Computed values

According to HSE06, threefold-coordinated Si atom bonded to two Si and one O, close to the HfSiO4/Si(001) interface (0.6 Å into the Si from interface 2, the lower (001) face of Si against HfSiO4, total charge 0, reaction: Si-Cl + H2O → Si-OH + HCl) (remark: one path at one site in one model; more than one step, with one saddle converged; not checked against measurements) has a transition state (TS) energy with the non-interacting neutral passivated defect and H2O gas molecule as the reference of 0.91 eV.